LiHg (space group #166) by PBEsol => density 8.956 g/cm³, lattice constant a 3.175 Å, mean distance from the Hg site to its 12 nearest neighbours 3.021 Å
Mg3ZnO4 (space group #221) by SevenNet-l3i5 (machine-learned potential) => energy relative to the R-3m structure -3.95 meV/atom